Ca2SO (space group P4/mmm) was studied in r²SCAN+D3(BJ) (remark: doubtful: it includes the strain energy of another functional's geometry), where its energy of mixing from CaS and CaO in the Fm-3m structure equals 301.7 meV/atom.